AlBN2 in R3m, (0001) plane strained biaxially by +2% by r²SCAN (remark: without LO-TO splitting) → highest zone-center phonon frequency 1022 cm⁻¹
4H-SnS2 in P63mc by PBE+D3 → formation energy -0.43 eV per atom [lab value: SnS2 (P-3m1): formation enthalpy = -154 kJ/mol (298 K)]
MoWTaN3 in R3, (0001) plane strained biaxially by +3% by r²SCAN → calculated band gap 0.00 eV
WNb3O8 in Cmmm, (100) plane strained biaxially by -0.75% by GGA-PBEsol → density of states within about 0.4 eV of the Fermi level 0.451 states/eV per atom, energy relative to the unstrained cell 2.837 meV/atom, mean in-plane stress, positive in tension -4.885 GPa
Pd2CaBaSi2 in Pmm2 by GGA-PBEsol → formation energy -0.62 eV per atom
Li2CuBi in Fm-3m, at 12 GPa by LDA → density of states within about 0.2 eV of the Fermi level 0.283 states/eV per atom, mean Fermi velocity 8.120 10⁵ m/s
ZnCdMg2O4 in Pm by AM05 → volume 13.1 Å³ per atom
AuCuSn2 in P3m1, +2% uniaxial strain along [0001] by r²SCAN → density of states within about 0.4 eV of the Fermi level 0.322 states/eV per atom, uniaxial stress, positive in tension 2.662 GPa
Ga2CO in P3m1 by GGA-PBEsol → volume 12.3 Å³ per atom
AlAgK2Cl6 in Fm-3m, (001) plane strained biaxially by +1.6% by GLLB-SC → hole mass (harmonic mean over directions) 1.080 m_e
SnSi7 in P3m1, +2.4% uniaxial deformation along [0001] by r²SCAN → mean transverse strain -0.327 %
Cs2NiO2 in I4/mmm, -1.6% biaxial strain in the (001) plane by SevenNet-l3i5+D3(BJ) (machine-learned potential) → volume 25.8 Å³ per atom